## hafnium oxide (HfO2) [Pca21], complex of a nitrogen-on-oxygen substitution and an oxygen vacancy defect (NO–VO), in its lowest form at each charge
DD-r2SCAN results
remark: not checked against measurements
lowest principal value of the force dipole tensor at defect charge q = +1, Fermi level at the top of the valence band (positive when it dilates the crystal): -5.2 eV
middle principal elastic dipole moment at charge +1, Fermi level at VBM (sign convention: positive expands the crystal): 3.5 eV
largest principal value of the elastic dipole tensor in charge state +1 with the Fermi level at the VBM (positive for lattice expansion): 7.7 eV

## AlPt [P213], free-standing 0.8 nm diameter [110] nanowire, 24 atoms per repeat, as Al12Pt12
RPBE on rescaled r2SCAN geometries results
remark: not checked against measurements
formation energy per atom relative to the parent bulk crystal at 0 K: 0.740 eV per atom
excess energy per unit nominal surface area at 0 K: 1.60 J/m²

## amorphous InGaZnO4 of low density (5.53 g/cm³), O atom (bonded to 2 In and 1 Ga; 3.99 Å from the defect) at an O vacancy holding two H (charge 0; as two H on metals; the missing O was bonded to 1 Ga and 2 Zn; nearest metals Zn at 1.7 Å, Ga at 2.2 Å, Zn at 2.6 Å, Zn at 3.3 Å and Ga at 3.7 Å)
LAK on r2SCAN geometries results
remark: such values missed their lab check; a learned potential made the glass; includes a lasting rearrangement of the glass
¹⁷O quadrupolar coupling constant C_Q: 5.48 MHz

## Mo(110)-(2×1) with 0.5 ML of O in threefold hollow sites, Cl atom (bonded to Hf, and to Mo of the surface) of intact adsorbed HfCl4, coverage 0.89 per nm²
r2SCAN+rVV10 results
remark: at best metastable, as a reacted form is lower
d_Cl-Hf: 2.48 Å
Cl(adsorbate)-Mo(surface) bond distance: 2.65 Å
z coordinate relative to the highest non-hydrogen atom of the slab without adsorbate: 1.4 Å

## zinc-blende GeSi, gadolinium-on-silicon substitution (GdSi)
DD-RSH-CAM results
remark: not converged with the cell's size; a charge may not be stable; this method missed its lab check; 4f levels left out
(+/0) thermodynamic transition level above the valence band edge: 0.31 eV
(+/0) thermodynamic transition level below the conduction band edge: 0.70 eV
(0/-) thermodynamic transition level above the valence band edge: 0.39 eV
(0/-) thermodynamic transition level below the conduction band edge: 0.62 eV

## amorphous Al2O3 with 7.2 OH per nm², carrying the product of MoF6 → MoF5* + F* (with one of the surface's O pulled off it and onto the Mo in the product's settled form, so that the unit has no bond to the surface), H2 adsorbed, 1.11 nm² cell
r2SCAN+rVV10 results
remark: one patch of a glass that a learned potential made; the precursor's own reaction is doubtful; the slab has a lower form
μ_cell(after adsorption) − μ_cell(before adsorption), positive for the positive end outward: 0.04 e Å
ΔE_ZPE of adsorption: 0.08 eV
harmonic adsorption entropy at 250 °C and 1 bar: -87 J/(mol K)

## gaseous PO2H, name: hydridodioxophosphorus
ωB97M-V//ωB97X-D3(BJ) results
cation relaxation energy (E_relaxed − E_neutral geometry): -0.46 eV

## the reaction CH3OH* → CH3* + OH* on Ru(0001) precovered with 1.3 (EtCp) per nm², 1.59 nm² cell
harmonic transition-state theory on optB88-vdW//rev-vdW-DF2 results
remark: the same calculation in rev-vdW-DF2 missed its lab check on clean surfaces' barriers; only an estimate, as no saddle converged
log10 of the forward rate coefficient in s⁻¹ at 200 °C: -0.4
log10 of the forward rate coefficient in s⁻¹ at 300 °C: 1.9
log10 of the forward rate coefficient in s⁻¹ at 400 °C: 3.5
log10 of the reverse rate constant in s⁻¹ at 300 °C, per site at unit coverages: -5.1
base-10 logarithm of the reaction probability per incident gas molecule at 300 °C, if not blocked by the layer: -8.4

## thiophene adsorbed on β-Si3N4(0001) with 6.0 NH2 and 6.0 NH per nm², coverage 0.67 per nm², intact
r2SCAN+rVV10 results
distortion energy of the surface on adsorption: 0.02 eV
molecular deformation energy on adsorption: 0.00 eV
adsorbate-surface interaction energy E_int at the adsorbed geometry: -0.43 eV
Ec^nl contribution to E_ads: -0.25 eV

## isolated neutral Mg–Cs diatomic system, lowest electronic state found, relative to the separate atoms
scalar-relativistic ωB97M-V results
remark: not checked against measurements
interaction energy ΔE_int at 3 Å: 0.777 eV
interaction energy ΔE_int at 3.25 Å: 0.390 eV
interaction energy ΔE_int at 3.5 Å: 0.165 eV
interaction energy ΔE_int at 3.75 Å: 0.042 eV

## diamond cubic silicon [Fd-3m], copper on a lattice site (CuSi), charge -1, no free-carrier scattering
HSE06 (partly with r2SCAN force constants) + T-matrix and Boltzmann transport results
remark: the same calculation in r2SCAN missed its lab check on dopants that give free carriers; rough, as it's largely extrapolated to long waves; rough, as its electronic state depends on the k-points; the force constants are rough
lattice part of the thermal conductivity at room temperature with 1 × 10²¹ defects per cm³: 15.4 W/mK

## reaction GaCl(AsH3)(g) + e⁻ → Ga(AsH3)⁺(g) + Cl⁻(g) + e⁻
r2SCAN-D4//ωB97X-D3(BJ) results
remark: not checked against measurements
thermodynamic energy threshold E_thr at 0 K: 6.67 eV